{"compound": "TiCrN2", "space_group": "P-6m2", "system": "under 4 GPa pressure", "method": "DFT-LDA", "D(E) averaged from about 0.2 eV below to about 0.2 eV above E_F [states/eV per atom]": 0.969, "mean Fermi speed [10⁵ m/s]": 1.838, "spin polarisation near the Fermi level [%]": 29.72}
{"compound": "Ta6AuCu", "space_group": "Pm-3", "method": "WC", "D(E) averaged from about 0.2 eV below to about 0.2 eV above E_F [states/eV per atom]": 1.393}
{"compound": "WC-type NbN", "space_group": "P-6m2", "system": "+1% uniaxial strain along [1-100]", "method": "r²SCAN", "D(E) averaged from about 0.2 eV below to about 0.2 eV above E_F [states/eV per atom]": 0.084, "elastic strain energy [meV/atom]": 1.651, "applied uniaxial stress (σ > 0 for tension) [GPa]": 4.929}
{"compound": "TaW", "space_group": "Cmmm", "system": "[010] axis strained uniaxially by -3%", "method": "PBEsol+SOC", "D(E) averaged from about 0.2 eV below to about 0.2 eV above E_F [states/eV per atom]": 0.745, "mean Fermi speed [10⁵ m/s]": 6.277}
{"compound": "Pt3Zn3AlGe", "space_group": "Amm2", "system": "same cell size and shape as Pt3Zn3AlSn", "method": "PW91", "D(E) averaged from about 0.2 eV below to about 0.2 eV above E_F [states/eV per atom]": 0.346}
{"compound": "Mn2GaB", "space_group": "Pmn2_1", "method": "DFT-LDA", "D(E) averaged from about 0.2 eV below to about 0.2 eV above E_F [states/eV per atom]": 0.813, "spin polarisation near the Fermi level [%]": -2.81, "maximum local spin moment [μB]": 1.978}
{"compound": "1T-NiTe2", "space_group": "P-3m1", "method": "r2SCAN+rVV10", "D(E) averaged from about 0.2 eV below to about 0.2 eV above E_F [states/eV per atom]": 0.506, "mean Fermi speed [10⁵ m/s]": 5.868}
{"compound": "Sr2FeVO6", "space_group": "P4/mmm", "system": "under 4 GPa pressure", "method": "GGA-PBEsol", "D(E) averaged from about 0.2 eV below to about 0.2 eV above E_F [states/eV per atom]": 0.263, "spin polarisation near the Fermi level [%]": -33.07, "maximum local spin moment [μB]": 2.566}
{"compound": "SnGe2Si5", "space_group": "P3m1", "system": "+1.6% biaxial strain in the (0001) plane, other dimensions held", "method": "r²SCAN", "D(E) averaged from about 0.2 eV below to about 0.2 eV above E_F [states/eV per atom]": 0.079, "elastic strain energy [meV/atom]": 6.631, "average of the two in-plane principal stresses (tension taken as positive) [GPa]": 2.982}
{"compound": "TiMo", "space_group": "Cmme", "method": "GGA-PBE", "D(E) averaged from about 0.2 eV below to about 0.2 eV above E_F [states/eV per atom]": 1.444}
{"compound": "Cs2AuInBr6", "space_group": "P4/mmm", "method": "PBE+D3(BJ)", "D(E) averaged from about 0.2 eV below to about 0.2 eV above E_F [states/eV per atom]": 0.094}
{"compound": "Hf4PtMg", "space_group": "C2/m", "method": "WC", "D(E) averaged from about 0.2 eV below to about 0.2 eV above E_F [states/eV per atom]": 0.657}
{"compound": "Ni4GeSi", "space_group": "P-6m2", "method": "RPBE", "D(E) averaged from about 0.2 eV below to about 0.2 eV above E_F [states/eV per atom]": 0.602}
{"compound": "rocksalt titanium(III) nitride", "system": "[001] axis strained uniaxially by +2%", "method": "WC", "D(E) averaged from about 0.2 eV below to about 0.2 eV above E_F [states/eV per atom]": 0.429, "mean Fermi speed [10⁵ m/s]": 6.945}
{"compound": "Ta4WC5", "space_group": "R-3m", "system": "under biaxial strain of +1.5% in the (0001) plane, other dimensions fixed", "method": "GGA-PBE", "D(E) averaged from about 0.2 eV below to about 0.2 eV above E_F [states/eV per atom]": 0.365, "elastic strain energy [meV/atom]": 11.35, "average of the two in-plane principal stresses (tension taken as positive) [GPa]": 10.80}
{"compound": "VNbCSi", "space_group": "R3m", "system": "-1.5% equibiaxial strain in (0001)", "method": "r²SCAN", "D(E) averaged from about 0.2 eV below to about 0.2 eV above E_F [states/eV per atom]": 0.906, "mean Fermi speed [10⁵ m/s]": 3.401}
{"compound": "Hf2ZrWC4", "space_group": "C2/m", "system": "-0.5% equibiaxial strain in (100)", "method": "GGA-PBE", "D(E) averaged from about 0.2 eV below to about 0.2 eV above E_F [states/eV per atom]": 0.293, "elastic strain energy [meV/atom]": 1.007, "average of the two in-plane principal stresses (tension taken as positive) [GPa]": -2.828}
{"compound": "Nb2Se3Te", "space_group": "P3m1", "system": "-2% biaxial strain in the (0001) plane", "method": "PBE+D3(BJ)", "D(E) averaged from about 0.2 eV below to about 0.2 eV above E_F [states/eV per atom]": 0.870, "elastic strain energy [meV/atom]": 10.42, "average of the two in-plane principal stresses (tension taken as positive) [GPa]": -3.854}
{"compound": "HfZr2N3", "space_group": "P-3m1", "system": "[0001] axis strained uniaxially by +2.25%", "method": "GGA-PBEsol", "D(E) averaged from about 0.2 eV below to about 0.2 eV above E_F [states/eV per atom]": 0.312}
{"compound": "Cr3TaCN3", "space_group": "P3m1", "method": "GGA-PBE", "D(E) averaged from about 0.2 eV below to about 0.2 eV above E_F [states/eV per atom]": 0.415}
{"compound": "ZrRuCoSi2", "space_group": "I-4m2", "method": "GGA-PBE", "D(E) averaged from about 0.2 eV below to about 0.2 eV above E_F [states/eV per atom]": 0.497, "orientationally averaged unscreened plasma frequency [eV]": 4.313, "ħω_p,ab [eV]": 3.697, "c-axis unscreened plasma energy [eV]": 5.337, "(ρλ)_avg over directions [10⁻¹⁶ Ω m²]": 13.64, "bulk resistivity × MFP, basal plane [10⁻¹⁶ Ω m²]": 17.03}
{"compound": "TiPdSi", "space_group": "F222", "method": "GGA-PBE", "D(E) averaged from about 0.2 eV below to about 0.2 eV above E_F [states/eV per atom]": 0.818}
{"compound": "Nb2RuCu", "space_group": "P4/mmm", "method": "r²SCAN", "D(E) averaged from about 0.2 eV below to about 0.2 eV above E_F [states/eV per atom]": 0.743, "mean Fermi speed [10⁵ m/s]": 3.222}
{"compound": "ZrTiNb2N4", "space_group": "C2/m", "system": "+2% uniaxial strain along [100]", "method": "GGA-PBEsol", "D(E) averaged from about 0.2 eV below to about 0.2 eV above E_F [states/eV per atom]": 0.367}
{"compound": "Ni3IrGe2Si2", "space_group": "I4mm", "system": "-1% uniaxial strain along [110]", "method": "optB88-vdW", "D(E) averaged from about 0.2 eV below to about 0.2 eV above E_F [states/eV per atom]": 0.229}
{"compound": "NbZrN2", "space_group": "P4/mmm", "method": "rev-vdW-DF2", "remark": "doubtful: the k-mesh, or the interpolation on it, may be too coarse", "D(E) averaged from about 0.2 eV below to about 0.2 eV above E_F [states/eV per atom]": 0.456, "mean Fermi speed [10⁵ m/s]": 8.070}
{"compound": "LuAuGe", "space_group": "P6_3mc", "system": "[11-20] axis strained uniaxially by +1.5%", "method": "revPBE", "remark": "doubtful", "D(E) averaged from about 0.2 eV below to about 0.2 eV above E_F [states/eV per atom]": 0.149}
{"compound": "Pb2HgTe3", "space_group": "Immm", "method": "DFT-LDA", "remark": "doubtful", "D(E) averaged from about 0.2 eV below to about 0.2 eV above E_F [states/eV per atom]": 0.278}
{"compound": "CsLaTiNbO6", "space_group": "F-43m", "method": "r²SCAN", "D(E) averaged from about 0.2 eV below to about 0.2 eV above E_F [states/eV per atom]": 0.224}
{"compound": "La2AuCoSb4", "space_group": "P-4m2", "system": "under biaxial strain of +1.5% in the (001) plane, other dimensions fixed", "method": "DFT-LDA", "D(E) averaged from about 0.2 eV below to about 0.2 eV above E_F [states/eV per atom]": 0.768, "spin polarisation near the Fermi level [%]": -41.81, "maximum local spin moment [μB]": 1.238, "average of the two in-plane principal stresses (tension taken as positive) [GPa]": 2.538}
{"compound": "MoNbSe4", "space_group": "P-6m2", "system": "under 4 GPa pressure", "method": "GFN1-xTB (tight binding)", "D(E) averaged from about 0.2 eV below to about 0.2 eV above E_F [states/eV per atom]": 0.778}
{"compound": "FeCo6Pt", "space_group": "P4/mmm", "system": "+0.75% equibiaxial strain in (110)", "method": "GGA-PBE", "D(E) averaged from about 0.2 eV below to about 0.2 eV above E_F [states/eV per atom]": 1.148, "spin polarisation near the Fermi level [%]": -68.39, "maximum local spin moment [μB]": 2.578}